Task: estimate the DD-PBE0 on HSE06 geometries result for Ca on Al's site next to Ti on Al's site in wurtzite AlN (P63mc) (charge +1, spin 1/2, about C1 symmetry, nucleus: Al with 4 N at 1.85 to 1.90 Å, 1.9 Å from the atom with the most spin, the higher in isotropic coupling's size of 2 such) (remark: the isotropic part lacks core polarization).
Answer: ²⁷Al Fermi contact coupling A_iso -28.4 MHz and ²⁷Al anisotropic hyperfine constant b (A∥ = a + 2b) 0.87 MHz